First-principles data

tetragonal PbTiO3, Bi_Pb by DFT-r2SCAN -> Bi–O nearest-neighbour bond length for charge +1 2.28 angstrom, off-center displacement of Bi (charge state +1) 0.20 angstrom, Bi–O nearest-neighbour bond length for charge 0 2.28 angstrom, off-center displacement of Bi (charge state 0) 0.19 angstrom
amorphous InGaZnO_x (In/Ga/Zn molar ratio 1/3/2), O atom (bonded to 1 In and 2 Ga; 2.96 Å from the defect) at interstitial H (charge -1; as H on metal; nearest metals In at 1.8 Å, Zn at 2.0 Å, In at 2.8 Å, Ga at 2.9 Å and Zn at 3.2 Å) by LAK on r²SCAN geometries (remark: such values missed their lab check; a learned potential made the glass; usually not the lowest form at this charge) -> C_Q (e²qQ/h) of ¹⁷O 4.75 MHz
clean NiSi(010) surface (indexed in Pnma with b as the shortest axis), N atom (bonded to 2 H, and to Si of the surface) of intact adsorbed NH2, coverage 0.89 per nm² by r²SCAN ΔSCF on r²SCAN+rVV10 geometries (remark: its lab check passed, but had no case like this; the thin slab distorts; the surface is metastable, as it has a lower form) -> nitrogen 1s electron binding energy below the Fermi level after calibration against a single experimental peak 397.89 eV
vitreous Si4O5N2, one CO2 molecule, at one cell's lowest site, centred 2.7 Å from the nearest atom of the undisturbed glass, closest contact C to O 2.74 Å, at rest by r²SCAN+rVV10 (remark: a learned potential made the glass; for the intact gas, which may also react with the glass) -> ω_harm of the guest (highest mode, fixed host) 2410 cm^-1, 2nd highest harmonic frequency from the guest-only partial Hessian 1350 cm^-1, 3rd highest harmonic frequency of the guest (host atoms fixed) 640 cm^-1, 4th highest harmonic frequency from the guest-only partial Hessian 630 cm^-1, 5th highest harmonic frequency from the guest-only partial Hessian 190 cm^-1, 6th highest harmonic frequency from the guest-only partial Hessian 180 cm^-1
reaction Ru(C6H6)(chd)(g) + 2 H2(g) → Ru(s) + C6H6(g) + 3 C2H4(g), chd: 1,3-cyclohexadiene by rev-vdW-DF2 (remark: this method missed its lab check, putting depositions too far uphill) -> ΔE_elec of reaction -0.34 eV, Gibbs free energy of reaction at 200 °C and 1 bar partial pressure of each gas -1.34 eV, Gibbs free energy of reaction at 300 °C and 1 bar partial pressure of each gas -1.59 eV, Gibbs free energy of reaction at 400 °C and 1 bar partial pressure of each gas -1.83 eV
cubic TiN (Fm-3m, cubic), vacancy-assisted Co migration, on N's site, paired with a vacancy of N by optB86b-vdW on r²SCAN geometries (remark: the same calculation in r2SCAN missed its lab check) -> E_a for diffusion at constant c_v 2.58 eV
monoclinic (P21/c) ZrO2 with Y on 9.38% of the cation sites and V on 9.38% of the cation sites, stress-free, one quasi-random Zr26Y3V3O64 cell by DFT-HSE06 -> ε_r^S (static, mean) 22.2, smallest principal component of the clamped static dielectric tensor 17.3, intermediate principal static dielectric constant at constant strain 23.1, highest principal static k value at fixed strain 26.1
amorphous Si2N2O, one Ar atom by r²SCAN on r²SCAN+rVV10 geometries (remark: not checked against measurements; a learned potential made the glass) -> median E_a for permeation (highest transition state on the easiest route through the glass vs. the free gas, n = 5 cells) 5.13 eV
cubic BAs (F-43m, cubic), Mo_B, charge -1 by PBEsol (partly with r²SCAN force constants) + T-matrix (remark: not checked against measurements; from a small supercell, whose images affect the defect strongly) -> phonon-scattering resonance frequency f_res 2.8 THz
a-SiO2 with an OH site density of 4.1 sites/nm², reaction SiMe2(nBu)(NMe2) → SiC8H21N(H)* (in which the surface's O-H bond parts, with what it took from the surface in brackets; SiMe2(nBu)(NMe2) = butyl(dimethylamino)dimethylsilane), 1.45 nm² cell by HSE06-D3(BJ)//r²SCAN+rVV10 (remark: r2SCAN+rVV10 missed its lab check on barriers; one patch of a glass that a learned potential made; the saddle may be that of another motion; the slab has a lower form) -> energy barrier with respect to the adsorbed state 0.36 eV, TS energy relative to separated reactants -0.93 eV
β-Si3N4(10-10) surface with 4.5 NH2 groups and 4.5 NH groups per nm², etch step (*N)3Si(NH2) + HF(g) → (*N)2SiF(NH2) + *NH (HF breaking the Si-N back bond, with a neighbouring group of the surface as the proton's relay), 1.32 nm² cell by HSE06-D3(BJ)//r²SCAN+rVV10 (remark: not checked against measurements) -> adsorption energy E_ads before reaction (negative = exothermic) -0.85 eV, ΔE (separated reactants → product) -0.28 eV, ΔE_r for the best of the sites examined (separated reactants to product) -0.63 eV
Pd at the Cu(111)/TaN(0001) coincidence interface with Ta-terminated WC-type TaN, one solute atom per 0.66 nm², matched at 4:3 surface cells, rotated by 30°, TaN strained by -0.6% and -0.6% by RPBE (remark: the same calculation in r2SCAN missed its lab check; an idealized interface, with no sites tried inside the TaN; the conductor would break within itself first) -> free-surface minus interface segregation energy per solute atom (Rice-Wang, negative = embrittling), with the solute on the Cu fracture surface 0.08 eV
an isolated pair of neutral Ar and I atoms, lowest electronic state found, positive if the I end is positive by scalar-relativistic r²SCAN -> μ(R = 1.2 Å) -2.49 D, μ(R = 1.3 Å) -0.35 D, μ(R = 1.4 Å) -0.44 D, μ(R = 1.5 Å) -0.50 D, μ(R = 1.6 Å) -0.99 D, μ(R = 1.8 Å) -2.96 D
SiC (P63mc), Tl on Si's site at the quadruple Shockley stacking fault (4,4) on (0001), 4H polytype, Zhdanov numbers counted towards the Si face, charge -1, relative to its hexagonal site in the bulk on the polar fault's lower-energy side by r²SCAN (VASP) (remark: not checked against measurements; uncertain by about 0.01 eV from the potential step across the fault) -> relative defect energy ΔE at a hexagonal (h) site 0.9 Å from the fault mid-plane towards the anion-polar face 0.118 eV, E_site at d = 1.6 Å from the fault center (cation-face side, cubic layer) 0.211 eV, relative energy of the site in a cubic-stacked layer 3.5 Å from the fault centre towards the anion-terminated face 0.203 eV, E_site at d = 4.1 Å from the fault center (cation-face side, cubic layer) 0.144 eV, relative energy of the site in a cubic-stacked layer 13.5 Å from the fault centre towards the anion-terminated face 0.338 eV
low-density non-crystalline InGaZnO4 (mass density 4.75 g/cm³), O atom (bonded to 3 In and 1 Zn at 2.07 to 2.45 Å), defect-free, quenched sample 8 by HSE06 on r²SCAN geometries (remark: such values missed their lab check; a learned potential made the glass) -> C_Q (e²qQ/h) of ¹⁷O 2.73 MHz
cubic Ta (Im-3m, cubic), randomly located nitrogen interstitial defects (N_i), 3.0 per 100 lattice sites by r²SCAN on PBEsol geometries -> electronic density of states at the Fermi energy, N(E_F) 1.1 states/(eV atom)
gaseous SiCl2(OMe2), name: dichloro(dimethyl ether)silicon by binary-encounter-Bethe (BEB) theory on Hartree-Fock orbitals with an ωB97M-V threshold (remark: not checked against measurements) -> maximum total electron ionization cross section σ_max 16.4 Å², energy of the electron-impact ionisation cross-section maximum 72 eV
Sc-substituted wurtzite AlN (33.3% cation-site substitution), (0001) film at +1% biaxial strain, one quasi-random Al32Sc16N48 cell, uniform polarization reversal through the layered hexagonal structure by DFT (LDA) -> half the switched polarization along c 99.8 μC/cm2
intermediate in the aqueous cleavage of the Si-Si bond of Si(OH)3-SiH3 (a cluster model of silicon) by water (helped by H3PO4), 3 further explicit waters, etchant at 1 mol/L, associative path; at this point: adduct by ωB97M-V/SMD//B3LYP-D4 -> Wiberg bond order (WBO) of the silicon–silicon bond to the leaving group 0.81, intrinsic atomic orbital (IAO) charge on the Si center 1.56 e, IAO partial charge of the leaving silicon atom 0.18 e
Rh(111): cyclo[C(CH2CH3)CH2CH2CH2CH2]* → cyclo[C(CH2CH3)CH2CH2CH2CH]* + H* by rev-vdW-DF2 (remark: this method missed its lab check) -> energy barrier for the surface reaction from the adsorbed initial state 0.21 eV
rhombohedral Pb2ZrTiO6 (R3m, rhombohedral), P_O, on the 9b site with 1 Zr + 1 Ti + 1 Pb neighbours at a mean 2.19 Å by r²SCAN with HSE06 band edges (remark: an unsure finite-size correction; the host's gap is unsure; this method missed its lab check) -> E(+5/+3) - E_VBM 2.15 eV, E_CBM - E(+5/+3) 1.73 eV
tetragonal Li2LaTa2O7 (I4/mmm, tetragonal), r2SCAN structure by DFT-PBEsol -> a-axis ρ₀λ figure of merit in the constant-mean-free-path approximation 26.3 ×10⁻¹⁶ Ω m², ρ₀λ product along c (constant mean free path approximation) 7050 ×10⁻¹⁶ Ω m², ρλ product (constant mean free path, from the direction-averaged conductivity) 39.4 ×10⁻¹⁶ Ω m²
Pt on Se's site in free-standing monolayer 1T-PtSe2 by DFT-HSE06 -> q at E_F = E_VBM + E_g/2 0.00 e, single stable charge state 0.00 e
Ag (Fm-3m), free-standing 0.57 nm diameter [100] nanowire, 6 atoms per repeat, 300 K, current along the wire by PBEsol + non-self-consistent spin-orbit coupling on rescaled r²SCAN geometries (remark: not checked against measurements; very sensitive to the Fermi level) -> Sharvin conductance at a Fermi-level offset of -0.2 eV 1.40 G₀, Sharvin conductance at a Fermi-level offset of -0.1 eV 1.08 G₀, Sharvin conductance at a Fermi-level offset of +0.1 eV 2.97 G₀, Sharvin conductance at a Fermi-level offset of +0.2 eV 3.00 G₀
the reaction AlCl* + H* → Al* + HCl* on Al-terminated γ-TiAl(110) by harmonic transition-state theory on RPBE//rev-vdW-DF2 -> log10 of the site-normalized forward rate constant in s⁻¹ at unit coverages, 200 °C -14.0, log10 of the site-normalized forward rate constant in s⁻¹ at unit coverages, 300 °C -9.2, log10 of the site-normalized forward rate constant in s⁻¹ at unit coverages, 400 °C -5.8, log10 of the reverse rate coefficient in s⁻¹ per surface site at 300 °C, for unit coverages of the reacting species 10.1
the first transition state in the aqueous cleavage of the Si-Sn bond of SiH3-SnH3 (a cluster model of SiGeSn) by water, 3 further explicit waters, in pure water, direct path with no adduct; at this point: Si-O forms, Si-Sn breaks and H transfer by ωB97M-V/SMD//B3LYP-D4 -> Wiberg bond order between the central Si and the leaving Sn 0.27, intrinsic atomic orbital (IAO) charge on the Si center 0.91 e, IAO partial charge of the leaving tin atom -0.13 e, Si-O Wiberg bond order (forming bond) 0.56
amorphous InGaZnO_x (In/Ga/Zn molar ratio 10/1/1), In atom (bonded to 6 O at 2.14 to 2.43 Å), defect-free, quenched sample 2 by LAK on r²SCAN geometries (remark: such values missed their lab check, which had only other elements; a learned potential made the glass; the sign means little, as η is near 1) -> ¹¹⁵In quadrupolar coupling constant C_Q 185 MHz
Zn-Ti co-doped wurtzite AlN with 25% Zn and 25% Ti on the cation sites, stress-free, one quasi-random Al24Zn12Ti12N48 cell, uniform polarization reversal through the layered hexagonal structure by r²SCAN+rVV10 (remark: not checked against measurements) -> transition-state energy for polarization switching, relative to the initial polar state 114.5 meV per formula unit, ΔE between final and initial polarization states, E_final − E_initial, with dopants kept on their original sites 6.9 meV per formula unit, half the switched polarization along c 124.8 μC/cm2
zinc-blende AlP (F-43m, cubic), As_Al, charge +2, no free-carrier scattering, 1e20 defects/cm³ by PBEsol (partly with r²SCAN force constants) + T-matrix and Boltzmann transport (remark: the same calculation in r2SCAN missed its lab check on dopants that give free carriers; the defect's scattering is probably a little low) -> average phonon-defect relaxation rate 1/τ at 1 THz, force-constant change only 0.028 ns⁻¹, average phonon-defect relaxation rate 1/τ at 1.5 THz, force-constant change only 0.20 ns⁻¹, average phonon-defect relaxation rate 1/τ at 2 THz, force-constant change only 0.76 ns⁻¹, average phonon-defect relaxation rate 1/τ at 3 THz, force-constant change only 17 ns⁻¹, average phonon-defect relaxation rate 1/τ at 4 THz, force-constant change only 56 ns⁻¹, average phonon-defect relaxation rate 1/τ at 6 THz, force-constant change only 42 ns⁻¹
Be-Zr co-doped wurtzite AlN with 8.33% Be and 8.33% Zr on the cation sites, stress-free, one quasi-random Al40Be4Zr4N48 cell by r²SCAN+rVV10 (remark: this method missed its lab check) -> optical dielectric constant normal to the c-axis 4.62, out-of-plane optical dielectric constant (parallel to c) 4.88
reactant adduct in the vapor-phase protolysis step CuCl + H2O2 → Cu(OOH) + HCl, singlet by PW6B95-D3(BJ)//ωB97X-D3(BJ) (remark: not checked against measurements) -> 298 K enthalpy referenced to the isolated reactants -90.8 kJ mol⁻¹
bare W(110) surface, reaction Mo(NMe2)4 → Mo(NMe2)3* + NMe2* (Mo(NMe2)4 = tetrakis(dimethylamido)molybdenum) at a full inhibitor layer of acetylacetone (enol) (bound by Hacac → C5H7O2* + ½ H2; 2.7 per nm²), 1.48 nm² cell, gas at 10 Pa by transition-state theory on r²SCAN+rVV10 (remark: not checked against measurements; a structure isn't fully relaxed; from a constrained structure, not a true saddle; its electronic state is in doubt; the inhibitors move aside, over an unknown barrier; with estimated vibrations) -> log10 of the attempt frequency for reaction from the adsorbed state in s⁻¹ at 250 °C 8.6, lg(k/s⁻¹) for the reaction starting from the adsorbed state, 250 °C -47.0